Computed values

| Crystal | Space group | System | Functional | Remark | Result |
|---|---|---|---|---|---|
| BaAuGa3 | I4mm | - | PET-MAD-S 1.6 (machine-learned potential) | - | C44 38.57 GPa; νH 0.279; polycrystalline longitudinal sound velocity 3.558 km s⁻¹; speed of sound (shear waves, polycrystal) 1.969 km s⁻¹; Debye temperature derived from elastic moduli 230.8 K |
| BaSrCa2Sb2O | I4mm | -3.6% biaxial strain in the (001) plane | DFT-PBEsol | - | theoretical minimum direct band gap 0.364 eV |
| Cd3ZnSe3Te | Cm | - | hybrid DFT (HSE06) | - | theoretical band gap 1.3 eV |
| LaZnSi | I-4m2 | - | hybrid DFT (HSE06) | - | density of states within about 0.2 eV of the Fermi energy 0.486 states/eV per atom |
| PbGe13 | I-4m2 | - | DFT-PBEsol | without LO-TO splitting | highest Γ-point phonon frequency 277 cm^-1 |
| Nb4Cu3 | P6/mmm | - | MACE-MPA-0 (machine-learned potential) | - | mean atomic volume 15 A^3/atom |
| SnCd4S2Te3 | R3m | - | DFT (LDA) | doubtful: the gap is so narrow that the bands may be inverted | conduction-band effective mass 0.11 m0 |
| RbMgSb | P4/nmm | - | DFT (r2SCAN) | - | theoretical minimum direct band gap 1.564 eV |
| GaIn2SbTe6 | Pm | - | r2SCAN+rVV10 | without LO-TO splitting | highest Γ-point phonon frequency 182 cm^-1 |
| BaGa2Te4 | P4/nbm | - | DFT (r2SCAN) | - | conduction-band effective mass 0.25 m0 |
| Rb2PbSe2O8 | R-3m | - | MACE-MPA-0 (machine-learned potential) | - | isotropic shear modulus μ (Hill approximation) 13.60 GPa; Young's modulus (Voigt–Reuss–Hill average) 35.22 GPa; C11 53.31 GPa; C12 27.95 GPa; C13 14.63 GPa; C33 42.17 GPa |
| Ba5Sb2OSe | P4/mmm | - | hybrid DFT (HSE06) | - | theoretical band gap 1.2 eV |
| CsNaNb2O6 | Pm | - | DFT-PBEsol | doubtful: it relaxed to a cell whose proportions differ from the given one's by over 8% | theoretical minimum direct band gap 2.645 eV |
| Ru2Cu2Co | Immm | - | DFT (r2SCAN) | - | lowest zone-centre optic mode frequency (negative when imaginary) 99.94 cm^-1 |
| RuPdAs | F-43m | - | hybrid DFT (HSE06) | - | C44 57.31 GPa; νH 0.332; polycrystalline longitudinal sound velocity 5.527 km s⁻¹; speed of sound (shear waves, polycrystal) 2.769 km s⁻¹; Debye temperature derived from elastic moduli 370.9 K |
| Ca2Bi2AlBO8 | Cm | - | HISS | doubtful: it includes the strain energy of another functional's geometry | energy relative to the composition-weighted average of CaBiBO4 and CaBiAlO4 in their C2/m forms 29.95 meV per atom |